Calculated properties

According to HSE06 hybrid DFT, the (110) surface of Sr2HgGe [Fm-3m] (13.6 Å film) has a calculated bandgap energy of 0.00 eV. At the TASK level, the (100) surface of Ta2AlO6 [P42/mnm] (9.3 Å film) shows a calculated bandgap energy of 1.32 eV. At the HSE06 hybrid DFT level, the (001) surface of Mn2Pt6Ni [Fmmm] (5.8 Å film) (remark: not the ground state) shows a calculated bandgap energy of 0.00 eV. According to HSE06 hybrid DFT, Al₂Ge₂O₇ [#14] has a calculated bandgap energy of 5.42 eV. At the r²SCAN0 level, Cs4Ca4AsPSb2 [I4mm] shows a calculated bandgap energy of 3.16 eV. At the HISS+SOC level, trilithium niobate [#139] shows a calculated bandgap energy of 3.43 eV. At the DFT-LDA level, InKSbH(11-20) surface [#160] (6.8 Å film) shows a calculated bandgap energy of 0.47 eV. According to HSE06 hybrid DFT, IrTi₂Ge₂(100) surface [#128] (6.4 Å film) has a calculated bandgap energy of 0.00 eV. At the PBEsol+DMFT level, MgNi [P63/mmc] shows a calculated bandgap energy of 0.00 eV. At the DFT (PBEsol) level, a film with its surfaces parallel to the (110) planes of Al₃Zr₂ (about 9 Å thick ({210} on the underlying cubic axes), with Ga for the outermost Al) shows a calculated bandgap energy of 0.00 eV. According to DFT-LDA, a (100) film of PdPb2 (about 14 Å thick, with Ge for the outermost Pb) has a calculated bandgap energy of 0.00 eV. At the HSE06 hybrid DFT level, ZnCuBa₂(110) surface [#38] (9.8 Å film) shows a calculated bandgap energy of 0.00 eV. According to DFT-LDA, a film with its surfaces parallel to the (010) planes of IrTiHf₂O₈ (about 10 Å thick ({110} on the underlying tetragonal axes)) has a calculated bandgap energy of 0.00 eV. According to HSE06 hybrid DFT, Zr3Ti3SiAs2 [P-62m] has a calculated bandgap energy of 0.00 eV. At the HSE06+D3 level, ZrBrCl [#11] shows a calculated bandgap energy of 0.89 eV. According to HSE06 hybrid DFT, Al₄CdSb₃AsSe [#6] has a calculated bandgap energy of 1.22 eV.